We ran r2SCAN+rVV10 on tetrakis(dimethylamido)hafnium adsorbed on a full inhibitor layer of bis(dimethylamino)dimethylsilane (bound by SiMe2(NMe2)2 → SiC6H17N2* + ½ H2; 2.0 per nm²), less one molecule per cell, on clean Mo(110) surface (slab cell with a surface area of 1.54 nm²) (remark: the inhibitors move aside, over an unknown barrier) and found that its closest N···Mo contact, N of the molecule to Mo of the surface is 2.28 Å, its closest Hf···Mo contact, Hf of the molecule to Mo of the surface is 3.09 Å, its vertical distance of the precursor's Hf above the undisturbed layer's highest heavy atom is -1.8 Å and its Bader net charge of the adsorbate is -0.36 e.